We ran LDA on the (1 0 0) face of AgCaSr (space group I4mm, tetragonal) (5.7 Å thick layer) and found that its density of electronic states g(E) within roughly 0.2 eV on either side of the Fermi level is 0.795 states/eV per atom.